First-principles data

compound	symmetry	theory	shear modulus [GPa]	Young's modulus [GPa]
Al2 Ge1 Sb4 Zn1	P$\bar{4}$2m	r2SCAN+rVV10	31	78
Ag2CrO4	Pnma	r²SCAN	11	31
Cs1 N20 Si8 Ta8	P$\bar{6}$m2	r2SCAN+rVV10	55	142
Mg9Sb2AsN3	Cmmm	r2SCAN+rVV10	73	172
LiThCu4	F-43m	r²SCAN	39	103
Al1 Ta1 Ti2	I4/mmm	r²SCAN	67.2	174
Zr2Te	P4/nmm	GGA-PBEsol	45	113
B6 Cu1 Na5 Nd4 O18	Cm	r²SCAN	47	121
Au1 Pd3 S4	Pmmm	r²SCAN	17	47
Be4 O6 Th1	I$\bar{4}$2m	r²SCAN	119	299
Hf6 K1 N8	P$\bar{3}$m1	r2SCAN+rVV10	51	133
Li3Ti3W5Os5Ir3Si8	Amm2	r²SCAN	99	260